{"compound": "F on O's site in amorphous In-Ga-Zn oxide (In:Ga:Zn = 1:1:2)", "system": "at an O site originally bonded to Zn at 1.92 Å, Zn at 1.95 Å, In at 2.11 Å", "method": "DD-PBE0", "remark": "a learned potential made the glass; not checked against measurements; one site in one model", "Fermi level, counted upwards from the conduction band minimum, at which the ion takes two electrons and parts into a neutral O vacancy and a distant ion (charge +1) [eV]": -0.26}
{"compound": "substitutional F at the O site in a-InGaZnO with In:Ga:Zn = 1:3:6", "system": "O site, first-shell Zn at 1.97, 1.97, 1.98 and 2.07 Å in the undefected cell", "method": "DD-PBE0", "remark": "a learned potential made the glass; not checked against measurements; one site in one model", "Fermi level, counted upwards from the conduction band minimum, at which the ion takes two electrons and parts into a neutral O vacancy and a distant ion (charge +1) [eV]": 0.10}
{"compound": "chlorine incorporated in place of oxygen in an amorphous Ga-Zn-O network (Ga-to-Zn ratio of 1 to 5)", "system": "O site, first coordination shell in the undefected structure: 2 Ga (1.82, 1.84 Å) + 1 Zn (1.98 Å)", "method": "HISS", "remark": "a learned potential made the glass; not checked against measurements; one site in one model", "Fermi level, counted upwards from the conduction band minimum, at which the ion takes two electrons and parts into a neutral O vacancy and a distant ion (charge +1) [eV]": -0.36}
{"compound": "fluorine incorporated in place of oxygen in an amorphous In-Ga-O network (In-to-Ga ratio of 1 to 1)", "system": "oxygen position formerly bound to one gallium (2.02 Å) and three indium atoms (2.09, 2.17, 2.33 Å)", "method": "HISS", "remark": "a learned potential made the glass; not checked against measurements; one site in one model", "Fermi level, counted upwards from the conduction band minimum, at which the ion takes two electrons and parts into a neutral O vacancy and a distant ion (charge +1) [eV]": -0.16}
{"compound": "fluorine incorporated in place of oxygen in an amorphous In-Ga-O network (In-to-Ga ratio of 2 to 1)", "system": "averaged over sites", "method": "HSE06 (relaxed in HSE06)", "remark": "a learned potential made the glass; not checked against measurements; the sites that gave a value needn't be typical; some of the neutral vacancies are shallow in r2SCAN, and may ionise in a larger cell", "Fermi level, counted upwards from the conduction band minimum, at which the ion takes two electrons and parts into a neutral O vacancy and a distant ion (charge +1) [eV]": 0.91}
{"compound": "fluorine substituting for oxygen in amorphous InGaZnO4 with a low density of 5.24 g/cm³", "system": "O site, first coordination shell in the undefected structure: 2 Ga (1.84, 1.84 Å) + 1 Zn (2.04 Å)", "method": "HISS", "remark": "a learned potential made the glass; not checked against measurements; one site in one model", "Fermi level, counted upwards from the conduction band minimum, at which the ion takes two electrons and parts into a neutral O vacancy and a distant ion (charge +1) [eV]": -0.08}
{"compound": "substitutional F at the O site in a-InGaZnO with In:Ga:Zn = 2:1:3", "system": "O site with d(O–Ga) = 1.78 Å and d(O–Zn) = 1.88, 1.97 Å in the defect-free cell", "method": "HSE06", "remark": "a learned potential made the glass; not checked against measurements; one site in one model", "Fermi level, counted upwards from the conduction band minimum, at which the ion takes two electrons and parts into a neutral O vacancy and a distant ion (charge +1) [eV]": 0.64}
{"compound": "F on O's site in amorphous In-Ga-Zn oxide (In:Ga:Zn = 5:1:3)", "system": "mean over sites", "method": "HISS", "remark": "a learned potential made the glass; not checked against measurements; the sites that gave a value needn't be typical; some of the neutral vacancies are shallow in r2SCAN, and may ionise in a larger cell", "Fermi level, counted upwards from the conduction band minimum, at which the ion takes two electrons and parts into a neutral O vacancy and a distant ion (charge +1) [eV]": 0.63}
{"compound": "fluorine incorporated in place of oxygen in an amorphous Ga-Zn-O network (Ga-to-Zn ratio of 2 to 1)", "system": "at an O site with original Ga–O bond lengths of 1.85, 1.90 and 1.90 Å", "method": "HSE06 (relaxed in HSE06)", "remark": "a learned potential made the glass; not checked against measurements; one site in one model", "Fermi level, counted upwards from the conduction band minimum, at which the ion takes two electrons and parts into a neutral O vacancy and a distant ion (charge +1) [eV]": -0.12}
{"compound": "substitutional F at the O site in a-InGaZnO with In:Ga:Zn = 3:2:1", "system": "fourfold-coordinated O site, originally 1.89 Å from Ga, 1.94 Å from Zn, 2.18 and 2.49 Å from two In", "method": "HSE06 (relaxed in HSE06)", "remark": "a learned potential made the glass; not checked against measurements; one site in one model", "Fermi level, counted upwards from the conduction band minimum, at which the ion takes two electrons and parts into a neutral O vacancy and a distant ion (charge +1) [eV]": 0.80}
{"compound": "fluorine incorporated in place of oxygen in an amorphous Ga-Zn-O network (Ga-to-Zn ratio of 5 to 1)", "system": "at an O site with original Ga–O bond lengths of 1.79, 1.88 and 1.91 Å", "method": "HSE06 (relaxed in HSE06)", "remark": "a learned potential made the glass; not checked against measurements; one site in one model; it settled at another place or with other bonds", "Fermi level, counted upwards from the conduction band minimum, at which the ion takes two electrons and parts into a neutral O vacancy and a distant ion (charge +1) [eV]": -0.54}
{"compound": "F on O's site in amorphous In-Zn oxide (In:Zn = 1:3)", "system": "at an O site originally bonded to Zn at 1.93 Å, Zn at 2.02 Å, Zn at 2.03 Å, In at 2.11 Å", "method": "HISS", "remark": "a learned potential made the glass; not checked against measurements; one site in one model", "Fermi level, counted upwards from the conduction band minimum, at which the ion takes two electrons and parts into a neutral O vacancy and a distant ion (charge +1) [eV]": 0.41}
{"compound": "F on O's site in amorphous In-Zn oxide (In:Zn = 5:1)", "system": "at an O site originally bonded to In at 2.06 Å, In at 2.13 Å, In at 2.24 Å", "method": "HSE06", "remark": "a learned potential made the glass; not checked against measurements; one site in one model", "Fermi level, counted upwards from the conduction band minimum, at which the ion takes two electrons and parts into a neutral O vacancy and a distant ion (charge +1) [eV]": 0.88}
{"compound": "substitutional F at the O site in a-InGaZnO with In:Ga:Zn = 2:1:2", "system": "fourfold-coordinated O site, originally 1.88 Å from Zn, 2.07 Å from Ga, 2.16 and 2.34 Å from two In", "method": "HSE06", "remark": "a learned potential made the glass; not checked against measurements; one site in one model", "Fermi level, counted upwards from the conduction band minimum, at which the ion takes two electrons and parts into a neutral O vacancy and a distant ion (charge +1) [eV]": 0.88}
{"compound": "substitutional Cl at the O site in a-InGaZnO with In:Ga:Zn = 1:2:1", "system": "O site originally coordinated by two Ga (1.95, 1.98 Å), one Zn (2.03 Å) and one In (2.16 Å)", "method": "HSE06 (relaxed in HSE06)", "remark": "a learned potential made the glass; not checked against measurements; one site in one model; may include the glass's own relaxation", "Fermi level, counted upwards from the conduction band minimum, at which the ion takes two electrons and parts into a neutral O vacancy and a distant ion (charge +1) [eV]": 0.43}
{"compound": "chlorine incorporated in place of oxygen in an amorphous In-Ga-O network (In-to-Ga ratio of 3 to 1)", "system": "O site, first-shell In at 2.15, 2.16, 2.17 and 2.21 Å in the undefected cell", "method": "HISS", "remark": "a learned potential made the glass; not checked against measurements; one site in one model; includes a lasting rearrangement of the glass", "Fermi level, counted upwards from the conduction band minimum, at which the ion takes two electrons and parts into a neutral O vacancy and a distant ion (charge +1) [eV]": 0.75}